DFT results

TaNb2MoCo8 (space group P3m1, No. 156) was studied in PBEsol, where its net moment equals 0.23 μB per atom.
Mn6GaGe (space group P4/mmm, No. 123) was studied in PBEsol, where its net moment equals 1.33 μB per atom.
Within PBE, Mn3As2P10 (space group P2_1/c, No. 14) is found to have a net moment of 0.20 μB per atom.
Within LDA, Ni9GaAl2 (space group P4/mmm) (+3% uniaxial strain along [100]) is found to have a net moment of 0.08 μB per atom.
Within r²SCAN, Rb2FeZnF6 (space group R3m, No. 160) is found to have a net moment of 0.40 μB per atom.
ReCl6 (rhenium hexachloride) (space group R-3, No. 148) (4 GPa) was studied in rev-vdW-DF2, where its net moment equals 0.12 μB per atom.
Mn5FeSn2 (space group Amm2) (at 5 GPa) was studied in r²SCAN, where its net moment equals 1.66 μB per atom.
Within r²SCAN, Ba4TiV2O10 (space group I4/mmm) is found to have a net moment of 0.12 μB per atom.
Within PBE, Ni4Zn (space group R-3m, No. 166) (-1.6% [0001] uniaxial strain) (remark: doubtful) is found to have a net moment of 0.33 μB per atom.
Rb2VCrF8 (space group P2/c) was studied in PBE+U, where its net moment equals 0.42 μB per atom.
Fe3PtNi3 (space group R3m, No. 160) (under biaxial strain of -2.4% in the (0001) plane) was studied in LDA, where its net moment equals 1.43 μB per atom.
Ba3Fe2O5Te (space group P4/mmm, No. 123) was studied in r2SCAN+rVV10, where its net moment equals 0.85 μB per atom.
Ni2SiAl (space group P4/mmm) (on the lattice of Ni2GaAl) was studied in PW91, where its net moment equals 0.00 μB per atom.
Within PBE, FeCo7 (space group Fmmm, No. 69) (under biaxial strain of -1% in the (010) plane) is found to have a net moment of 1.76 μB per atom.
Within PBE, Y3FeAs3 (space group Cmce, No. 64) is found to have a net moment of 0.29 μB per atom.
Sc2Ni2N3Br3 (space group P-6m2, No. 187) (with the lattice vectors of Sc2Ni2N3Cl3) was studied in PBE, where its net moment equals 0.14 μB per atom.